DFT results

We ran MACE-MPA-0 (machine-learned potential) on AcScTeO6 (P312, trigonal) (remark: without LO-TO splitting) and found that its ω_max(Γ) is 664 cm^-1.
We ran DFT (PBEsol) on Ga6P5As (P31m) (remark: without LO-TO splitting) and found that its ω_max(Γ) is 375 cm^-1.
We ran BEEF-vdW on Ba2AuO2I (R-3m, rhombohedral) (remark: without LO-TO splitting) and found that its ω_max(Γ) is 530 cm^-1.
We ran PET-MAD-S 1.6 (machine-learned potential) on Sr8RhAu2 intermetallic (C2/m, monoclinic) (remark: without LO-TO splitting) and found that its ω_max(Γ) is 152 cm^-1.